Simulation summary

With CCSD(T)//PBE0-D3(BJ), we obtain for the gas-phase reaction Zr(nPr)Cl3 → ZrHCl3 + propene (remark: not checked against measurements; the saddle lies below the separated products) a single-step enthalpy barrier at 298 K of 107.5 kJ/mol. Calculations on the transition state of the gas-phase ligand exchange Ru(C2H5)Cp(CO)2 + Al(CH3)3 → Ru(CH3)Cp(CO)2 + Al(C2H5)(CH3)2 (step 1 of the 2-step path with 2S+1 = 1) with ωB97X-D3(BJ) yield a Ru–C distance (bond broken in the reaction) of 2.20 Å, a Mayer bond index of the Ru-C bond that the reaction cleaves of 0.75, an Al–C distance (bond broken in the reaction) of 2.03 Å, a Mayer bond index of the Al-C bond that the reaction cleaves of 0.80, a Ru-C bond distance (bond that forms during the reaction) of 2.69 Å and a ruthenium-carbon bond order from Mayer analysis for the bond that the reaction forms of 0.27. Calculations on the etch step (*O)2SiF2 + H2(g) → (*O)SiHF2 + *OH (H2 breaking the Si-O back bond; once the site has reacted with 1 HF) on α-cristobalite SiO2(101) with 4.9 single silanols per nm² (1.63 nm² cell) with r2SCAN+rVV10 yield a Si-H distance at the transition state (a bond that the reaction forms) of 1.63 Å, a O-H distance at the transition state (a bond that the reaction forms) of 1.19 Å, a TS bond distance of the H–H bond cleaved in the reaction of 1.06 Å, a silicon–oxygen separation in the transition state for the bond that breaks of 1.88 Å and a TS imaginary frequency (lower bound) of 1095 cm-1. Calculations on a free-standing (111) slab of polar orthorhombic (Pca21) HfO₂ with 5 cation layers (polar axis ∥ c, double-sided H₂O adsorption at 6 per 45 Å² per face) with r2SCAN+rVV10 (remark: not checked against measurements; includes the effect of the field from its faces' net charge) yield an excess normal force per unit width per face along the 7.11 Å cell edge (positive in tension) of -1.27 N/m, an excess stress per surface transverse to the 7.11 Å cell edge (positive values tensile) of -0.31 N/m and an absolute in-plane excess shear stress per surface parallel to the 7.11 Å cell edge of 0.25 N/m. With B2GP-PLYP-D3(BJ)//ωB97X-D3(BJ), we obtain for the gas-phase dissociative ionization e⁻ + MoCl(OEt) → Mo(OEt) + Cl⁺ + 2 e⁻ (remark: not checked against measurements) a thermodynamic threshold energy at 0 K of 17.27 eV. With optB88-vdW//rev-vdW-DF2, we obtain for the reaction Ru(CH2CHCH2)2(cod)(g) + 3 CH3CH2OH(g) → Ru(s) + 14/3 CH3CHCH2(g) + 3 CH3CHO(g) (cod: 1,5-cyclooctadiene) (remark: this method missed its lab check, putting depositions too far uphill) a ΔE_elec of reaction of 1.10 eV, a ΔG_rxn (200 °C, each gas at 1 bar) of -3.14 eV, a ΔG_rxn (300 °C, each gas at 1 bar) of -3.92 eV and a ΔG_rxn (400 °C, each gas at 1 bar) of -4.69 eV. With LAK on r2SCAN geometries, we obtain for an H that isn't a hydroxyl's at an O vacancy holding one H (charge 0; with one electron trapped on metals) in amorphous In-Zn-O with In:Zn = 2:1 (remark: not checked against measurements; a learned potential made the glass; such forms are almost never the stable ones; most sites may ionize in a larger cell; some sites aren't minima in HSE06) a mean ¹H A_iso over 4 sites of 72 MHz, a lowest of 4 site values of the isotropic ¹H hyperfine parameter of 25 MHz, a maximum isotropic ¹H hyperfine coupling constant over 4 sites of 174 MHz and a ¹H isotropic HFCC std. dev. (1σ, 4 sites) of 69 MHz. Calculations on an In atom (with a share of the trapped electrons; neighbours O at 2.12, 2.23, 2.25, 2.25 and 2.29 Å; nearest metal Zn at 3.07 Å; 2.61 Å from the defect) at interstitial H (charge -1; as a hydroxyl; nearest metals In at 2.5 Å, In at 2.6 Å, In at 2.6 Å, In at 2.7 Å and Zn at 3.4 Å) in In-Ga-Zn oxide (amorphous, 5:1:3 metal atomic ratio) with r²SCAN (remark: such values missed their lab check, which had only other elements; a learned potential made the glass; it may ionize in a larger cell; metals trap two of the electrons, and in HSE06 such forms are almost never as stable as charge +1; includes a lasting rearrangement of the glass; the sign means little, as η is near 1) yield a ¹¹⁵In quadrupolar coupling constant C_Q of 121 MHz and an electric field gradient asymmetry parameter of 0.95. Calculations on the Ga(N) defect in hexagonal gallium nitride (most favourable atomic arrangement for each defect charge) with HSE06 (remark: not checked against measurements) yield a ΔE_f (q = 0) at a hydrostatic volume change ΔV/V_0 = -1.5% of 349 meV, a ΔE_f (q = 0) at a hydrostatic volume change ΔV/V_0 = +1.5% of -343 meV, a formation energy at -2% (001) biaxial strain relative to the unstrained crystal, q = 0 of 462 meV, a formation energy at +2% (001) biaxial strain relative to the unstrained crystal, q = 0 of -526 meV, a formation enthalpy change of the defect in charge state 0 with uniaxial loading along [100] to -1% strain, preferred orientation of 78 meV and a formation enthalpy change of the defect in charge state 0 with uniaxial loading along [100] to +1% strain, preferred orientation of -90 meV. Calculations on initially bare anatase TiO2(101), after adsorbing 5.2 HF per nm² (1.16 nm² cell) with r2SCAN+rVV10 yield an avg. Bader partial charge prior to modification, surface O binding 1 added H of -1.04 e, a mean net atomic charge (Bader) after modification, surface O with 1 added H neighbours of -1.23 e, a d_bb(O–Ti), mean over intact back bonds, before modification, surface O bonded to 1 added H of 1.829 Å and an average backbond length to Ti after the modification for surface O bound to 1 of the added H (intact backbonds only) of 1.994 Å. Calculations on one impact of a neutral 25 eV Ar atom on bare Si(100), with buckled dimers (p(2×2)) (incident along the normal, on a line that passes 1.31 Å from Si 0.7 Å below the top and 0.90 Å from Si 1.4 Å below the top, slab at 0 K, depths below the host's highest atom, negative above it) with r2SCAN molecular dynamics (remark: one trajectory, not a mean) yield a shortest projectile–atom distance in the 37.3 fs snapshot of 1.75 Å, a shortest projectile–atom distance in the 63.4 fs snapshot of 2.97 Å, a shortest projectile–atom distance in the 135 fs snapshot of 3.06 Å, a shortest projectile–atom distance in the 219 fs snapshot of 3.10 Å, a shortest projectile–atom distance in the 303 fs snapshot of 3.66 Å and a shortest projectile–atom distance in the 351 fs snapshot of 4.13 Å. With harmonic transition-state theory on rev-vdW-DF2, we obtain for the AlCl dissociation step on Al-terminated Al₃Ta(110) (AlCl(a) → Al(a) + Cl(a)) (remark: this method missed its lab check on barriers; the saddle is mainly another motion than the bond's breaking) a decadic logarithm of the forward rate coefficient in s⁻¹ at 200 °C of 11.1, a decadic logarithm of the forward rate coefficient in s⁻¹ at 300 °C of 11.4, a decadic logarithm of the forward rate coefficient in s⁻¹ at 400 °C of 11.6, a 300 °C reverse rate constant per site at unit coverages, log10(k/s⁻¹) of 8.9 and a log10 of the reactive sticking probability at 300 °C of 0.0. Calculations on CpH* on Cu(111) with RPBE//rev-vdW-DF2 (remark: the same calculation in rev-vdW-DF2 missed its lab check) yield a ΔE_ads (negative for stable adsorption) of 0.63 eV and an energy of formation from CH₄(g) and H₂(g) of 7.13 eV. With r²SCAN, we obtain for an ordered alloy with C on 1 of 8 Al sites in AlN [P63mc] (wurtzite structure, neutral Al7CN8 cell of symmetry P3m1, in shear on (10-10) along [-12-10], other stresses relaxed) (remark: run without spin, though a magnetic state lies lower at the highest stress) a strain along the plane normal under 19.2% shear of 2.3 %, a strain along the plane normal under 21% shear of 2.6 %, a strain along the plane normal under 22.8% shear of 2.8 % and a strain along the plane normal under 24.5% shear of 2.8 %. Calculations on cobalt diffusion via vacancies in AlTi₂C [P6₃/mmc] (substituting for Al, as a complex with a vacant Al site) with RPBE on r2SCAN geometries (remark: not checked against measurements; a lower path may be missing; activation energies built on it missed their lab check) yield an E_m in the (001) plane of 0.85 eV and a peak energy of the highest impurity–vacancy exchange step, measured from the most strongly bound impurity–vacancy pair of 0.35 eV. Calculations on the Pt(Ta) defect in theta-tantalum nitride with PBEsol (remark: not checked against measurements) yield a relaxation volume of 1.9 Å^3, a formation energy sensitivity to equibiaxial tensile strain in the (001) plane, ∂E_form/∂ε of -115 meV/% and a dE_f/dε (uniaxial stress ∥ [100], tensile ε > 0) of -40 meV/%. With r2SCAN+rVV10//rev-vdW-DF2, we obtain for SiCl₂N(C(CH₃)(NCH(CH₃)₂))(CH(CH₃)₂)* → SiClN(C(CH₃)(NCH(CH₃)₂))(CH(CH₃)₂)* + Cl* on Si-terminated NiSi₂(111) (remark: the same calculation in rev-vdW-DF2 missed its lab check) a transition-state energy relative to the adsorbed reactant of 0.34 eV. With LDA, we obtain for rutile TiO2 with 2 Al for Ti and 1 O vacancy in 8 formula units (lowest arrangement found, (110) film at 0% biaxial strain, space group Cm, the ideal rutile cell's axes a ≤ b) (remark: not checked against measurements; undoped rutile TiO2 comes out much too soft; includes local shifts around the defects) an average polar displacement of Ti along a of 0.033 Å, an average polar displacement of Ti along b of 0.033 Å, an average c-axis polar displacement of titanium atoms of 0.041 Å and an ionic polarization P_ion (nominal charges) of 11.5 μC/cm². Calculations on oxygen interstitial in a-InGaZnO₄ (at a site where it rests at charge 0 as a peroxide ion, with O bonded to Zn at 2.05 Å, Ga at 2.07 Å, and O bonded to Ga at 1.95 Å, Zn at 2.10 Å, In at 2.28 Å, Fermi level at the conduction band minimum, against ½O2) with HISS (remark: a learned potential made the glass; not checked against measurements, and a related check on crystals missed; a single hole may be bound too weakly; one site in one model) yield an E_f (q = -1) of -0.50 eV. With r²SCAN, we obtain for an O atom (neighbours Ga at 1.85 Å (which has 3 O), Ga at 1.93 Å (5 O), Ga at 2.04 Å (6 O); 3.45 Å from the defect) at interstitial H (charge 0; as a hydroxyl; nearest metals Ga at 2.1 Å, Ga at 2.4 Å, In at 2.7 Å, Ga at 2.7 Å and Ga at 3.3 Å) in amorphous In-Ga oxide (In:Ga = 1:5) (remark: not checked against measurements; a learned potential made the glass; this form is never the stable one in HSE06) a ¹⁷O isotropic hfcc of -51.2 MHz, a principal ¹⁷O HFCC (smallest in magnitude) of -39.0 MHz, a ¹⁷O hyperfine coupling A_yy (intermediate-magnitude principal value) of -39.5 MHz and an oxygen-17 principal hyperfine parameter A of largest magnitude of -75.2 MHz. With PBE0-D3(BJ)//ωB97X-D3(BJ), we obtain for gas-phase LaF homolysis to La and F (remark: not checked against measurements; includes a large, rough spin-orbit shift; an atom's spin-orbit lowering may be too small) a bond dissociation energy at 0 K of 6.51 eV. Calculations on the reactant complex of the gas-phase reaction Hf(CH3O)(MeCp)2(CH3) + Si(OH)(NH2)3 → Hf(OSi(NH2)3)(CH3O)(MeCp)(CH3) + MeCpH (singlet; second reactant: a molecular model of a silanol on nitride; surface modeled: silicon nitride; MeCpH: 1-methylcyclopentadiene) with ωB97X-D3(BJ) yield a H-C bond distance (bond that forms during the reaction) of 3.07 Å and a hydrogen-carbon bond order from Mayer analysis for the bond that the reaction forms of 0.00. With transition-state theory on RPBE//r2SCAN+rVV10, we obtain for the reaction SiH2Cl2(g) → SiH2Cl* + Cl* (dissociative adsorption; the two halves go to facing atoms of two dimer rows) at whichever two nearby dimer atoms give the lowest path (bare Ge and bare Ge) on clean Ge(001)-2×1, strained by +1.5% in its plane (2.64 nm² cell) (remark: r2SCAN+rVV10 missed its lab check on barriers) a common logarithm of the barrier-crossing frequency per free site, in s⁻¹, from the gas at 1 Torr and 300 °C of -3.5, a common logarithm of the barrier-crossing frequency per free site, in s⁻¹, from the gas at 1 Torr and 400 °C of -2.8 and a common logarithm of the barrier-crossing frequency per free site, in s⁻¹, from the gas at 1 Torr and 500 °C of -2.3. With scalar-relativistic r2SCAN, we obtain for an isolated system of one neutral nickel atom and one neutral hafnium atom (spin treatment: unrestricted, state: lowest found) a mean-square total spin ⟨S²⟩ at a distance of 0.7 Å of 6.00, a mean-square total spin ⟨S²⟩ at a distance of 0.8 Å of 2.17, a mean-square total spin ⟨S²⟩ at a distance of 0.9 Å of 2.14, a mean-square total spin ⟨S²⟩ at a distance of 1 Å of 2.18, a mean-square total spin ⟨S²⟩ at a distance of 1.1 Å of 2.23 and a mean-square total spin ⟨S²⟩ at a distance of 1.2 Å of 2.25. With r²SCAN, we obtain for monoclinic (P21/c) ZrO2 with Al on 6.25% of the cation sites and compensating vacancies on 1.56% of the O sites (clamped to the polar phase's (001) plane at -1% biaxial strain, in its own lowest orientation, one quasi-random Zr30Al2O63 cell) (remark: not checked against measurements) an ε_r^S (static, mean) of 19.1, a static relative permittivity perpendicular to the film plane, strain held fixed, long axis along the normal and twofold axis lying in the plane of 16.4, a mean electronic dielectric constant of 4.76, a smallest principal value of ε_r^S (static) of 16.0, an intermediate principal clamped static permittivity ε^S of 20.1 and a highest principal static k value at fixed strain of 21.3. Calculations on the polar Pca2₁ phase of ZrO₂ with 6.25 cat.% Ce ((001) film, 0% biaxial strain, one Zr₃₀Ce₂O₆₄ SQS) with r2SCAN+rVV10 yield a mean net Bader charge of Ce of 2.41 e, a mean net Bader charge of Zr of 2.69 e and a mean net Bader charge of O of -1.34 e. Calculations on Zn on the Ga site at the 180° domain boundary on the (10-10) plane in wurtzite GaN (IDB* boundary (zigzag), defect carrying charge -1, sheet density of one defect per 99 Å², wall translated with a flat profile) with r2SCAN+rVV10 (remark: not checked against measurements) yield a ΔE‡ for motion of the undefected domain wall, same area of wall of 3.439 eV. With HSE06 on r2SCAN geometries, we obtain for slip by 1/3[-12-10] on (10-10) in ZnO [P63mc] (between atomic planes 1.87 Å apart, with 2×10²⁰ free holes per cm³) (remark: not checked against measurements) an unstable stacking-fault energy, relaxed only along the normal of 1212 mJ/m². With PBEsol on r2SCAN geometries, we obtain for the mean line of the regular O atoms 3 to 5.5 Å from the metal in the amorphous SiO2 in a stack of amorphous SiO₂ sandwiched between TaN(001) electrodes with 4.0 additional O atoms/nm² (remark: one small model of the interface) a std. dev. over atoms of the initial-state O 1s BE shift of 0.16 eV. With scalar-relativistic LDA, we obtain for an isolated system of one neutral beryllium atom and one neutral cesium atom (energy: CM frame, scattering: classical, potential: repulsive part, state: lowest found) (remark: not checked against measurements) a σ_m at 100 eV of 2.89 Å², a σ_m at 300 eV of 1.48 Å², a σ_m at 1000 eV of 0.641 Å² and a σ_m at 3000 eV of 0.260 Å². Calculations on an isolated system of one neutral chromium atom and one neutral krypton atom (energy: CM frame, scattering: classical, potential: repulsive part, state: lowest found) with scalar-relativistic MP2 (remark: not checked against measurements; less sure, as one determinant describes the pair poorly) yield a σ_m at 100 eV of 4.03 Å², a σ_m at 300 eV of 2.44 Å² and a σ_m at 1000 eV of 1.27 Å². Calculations on SiICH₃* → CH₃* + SiI* on Si-terminated PtSi(011) (b < a < c) with harmonic transition-state theory on rev-vdW-DF2 (remark: this method missed its lab check on barriers) yield a decadic logarithm of the forward rate coefficient in s⁻¹ at 200 °C of 0.7, a decadic logarithm of the forward rate coefficient in s⁻¹ at 300 °C of 2.8, a decadic logarithm of the forward rate coefficient in s⁻¹ at 400 °C of 4.3 and a 300 °C reverse rate constant per site at unit coverages, log10(k/s⁻¹) of -1.5.